Calculated properties

formula	space group	method	result
AlN5Sc2Y2	#160	PET-OMAD-S+D3(BJ) (machine-learned potential)	mean atomic volume 12 Å^3/atom
HfW4NbC6	P3m1	LDA (VWN)	electronic density of states near the Fermi level (within about 0.4 eV) 0.430 states/eV per atom